According to rev-vdW-DF2 with spin-orbit coupling, 5-layer WSe2 with AbA BaB AcA CbC BcB stacking (stacking notation starts at the bottom, capitals mark anions) (remark: not checked against measurements) has an electrostatic potential offset of layer 2 relative to layer 1 (averaged over each layer's atoms, layers labelled from the bottom) of 8.8 mV, an electrostatic potential offset of layer 3 relative to layer 2 (averaged over each layer's atoms, layers labelled from the bottom) of -51.6 mV, an electrostatic potential offset of layer 4 relative to layer 3 (averaged over each layer's atoms, layers labelled from the bottom) of -52.3 mV and an electrostatic potential offset of layer 5 relative to layer 4 (averaged over each layer's atoms, layers labelled from the bottom) of -10.7 mV.
At the LDA level, polar o-Hf0.5Zr0.5O2 co-doped on the cation sublattice with La (12.5%) and Ta (12.5%) (fully relaxed, one Hf12Zr12La4Ta4O64 SQS, uniform switching through the tetragonal P4_2/nmc structure) (remark: not checked against measurements; the polar phase is strongly distorted) shows an energy barrier to polarisation reversal, ΔEb of 19.2 meV per formula unit, a ΔE between final and initial polarization states, E_final − E_initial, with dopants kept on their original sites of -10.6 meV per formula unit and a half the switched polarization along c of 46.7 μC/cm².
According to PBEsol, a CuInP2S6-type monolayer of CuInP2S6 at the transition state of uniform reversal with its dipole like the polar form's (the polar form is taken with its dipole pointing up, in an applied vertical field D/ε0, positive upward, atoms held fixed) (remark: not checked against measurements) has an energy relative to its polar form at 2 V/nm of 230.06 meV per 10-atom cell.
According to r²SCAN+rVV10, the reaction phenol → C6H5O* + H* (by C-H scission, with the H going to the surface's N) on bare (100) face of TiN (lateral cell area: 1.16 nm²) has a Bader charge of the reacting Ti atom at the transition state of 1.87 e, a Bader charge of the reacting N atom at the transition state of -1.73 e, a Bader charge of the reacting C atom at the transition state of -0.31 e and a Bader charge of the reacting H atom at the transition state of 0.35 e.
At the scalar-relativistic PBE0 level, an isolated pair of neutral Ge and Os atoms (lowest electronic state found, head-on collision, by centre-of-mass energy) (remark: not checked against measurements) shows a closest-approach distance at 300 eV of 0.895 Å, a closest-approach distance at 1000 eV of 0.667 Å and a closest-approach distance at 3000 eV of 0.494 Å.
According to r²SCAN+rVV10, a surface N atom (bonded to Si, and to Ta of the adsorbate; accepting an H bond from N; level with the adsorbate-free surface's top heavy atom) beside the adsorbed product of the step N-TaCl4* + NH3 → N-TaCl3(NH2)* + HCl (earlier: TaCl5 binds at N-H and loses Cl as HCl) on β-Si3N4(0001) surface with 6.0 NH2 and 6.0 NH groups per nm² (surface concentration Γ = 0.67 nm⁻²) (remark: the product may have lower forms) has a N–Si bond length of 1.71 Å, a N–Ta bond length to the adsorbate of 1.82 Å and a H···acceptor distance of the hydrogen bond accepted from N of 1.75 Å.
According to B2GP-PLYP-D3(BJ)//ωB97X-D3(BJ), the gas-phase DEA channel TaCl4(NC4H8) + e⁻ → TaCl4⁻ + NC4H8 (ligand: pyrrolidino) (remark: not checked against measurements; a ground state's spin is unsure) has an Eth (thermochemical, 0 K) of 1.86 eV.
At the r²SCAN + one-dimensional multiphonon theory with HSE06 coupling level, an oxygen vacancy next to aluminum at the zinc position in InGaZnO4 in P2/m, monoclinic (cation-ordered cell, O site with 3 In + 1 Zn neighbours and average bond length 2.12 Å, M = 0 μB at charge +3, M = 1 μB at charge +2) (remark: one charge is never the lowest (negative U); the pair isn't bound at some charges; from an extrapolated curve; near or past the s-wave limit, so it only shows fast capture; such values missed their lab check badly, and real capture can be far faster) shows a direct multiphonon electron capture cross-section at 300 K, charge state +3 of 3.2e-12 cm².